full-Heusler MnCo2Ge, -3% equibiaxial strain in (001) by HSE06 => density of states within about 0.2 eV of the Fermi level 0.369 states/eV per atom, spin polarisation near the Fermi level -9.48 %, largest spin moment on one atom 3.590 μB, energy relative to the unstrained cell 15.93 meV/atom, mean in-plane stress, positive in tension -8.030 GPa; vs experimental value: unstrained MnCo2Ge (L21, Fm-3m): ordered moment = 3.6 μB (for Mn)
BaNbBiO6 (P312) by HSE06 => lowest optical phonon at the zone centre (negative if imaginary) 54.09 cm⁻¹
HfVSe2Te2 (P-6m2), on the lattice of HfMoSe2Te2 by BEEF-vdW (remark: without LO-TO splitting) => highest zone-center phonon 296 cm⁻¹
Ag2CdSiS2Se2 (Fmm2) by HSE06 => volume 24 Å³ per atom
TiCu2Al (P4/mmm) by PBEsol => lowest optical phonon at the zone centre (negative if imaginary) 117.1 cm⁻¹
Hf4InGa (C2/m) by MACE-MPA-0 (machine-learned potential) (remark: without LO-TO splitting) => highest zone-center phonon 145 cm⁻¹
TiNiCu (I4mm) by r2SCAN-L => volume 13 Å³ per atom
ZrPd2 (Fmmm) by PET-MAD-S 1.6 (machine-learned potential) => volume 17 Å³ per atom
HgI3 (C2) by PBEsol (remark: without LO-TO splitting) => highest zone-center phonon 141 cm⁻¹
YIr3B2 (P6/mmm) by HSE06 => calculated band gap 0.0 eV
Mo2SnPbO8 (P21) by PBEsol => volume 16 Å³ per atom
La2PdZn (Amm2) by PBEsol => Poisson's ratio (Hill average) 0.407, longitudinal speed of sound in a polycrystal 3.028 km/s, transverse speed of sound in a polycrystal 1.199 km/s, elastic Debye temperature 137.8 K
BiNbO4 (C2/c), -1% biaxial strain in the (001) plane by MS1 => calculated band gap 2.8 eV; vs experimental value: unstrained BiNbO4 (phase not stated): band gap = 3.5 eV
β-Mg2Si, under biaxial strain of +3% in the (110) plane, other dimensions fixed by HSE06 => calculated smallest direct gap 2.006 eV, energy relative to the unstrained cell 16.43 meV/atom, mean in-plane stress, positive in tension 3.863 GPa; vs experimental value: unstrained Mg2Si (antifluorite, Fm-3m): smallest direct gap = 2.27 eV (E0 transition at k = 0, tentative assignment, electroreflectance)
VSe2 (R3m), at 3 GPa by r2SCAN+D3(BJ) => density of states within about 0.2 eV of the Fermi level 0.205 states/eV per atom, mean Fermi velocity 1.696 10⁵ m/s, spin polarisation near the Fermi level -51.92 %, largest spin moment on one atom 1.053 μB
NaGaSnO4 (I-4) by PET-OMAD-S (machine-learned potential) => volume 16 Å³ per atom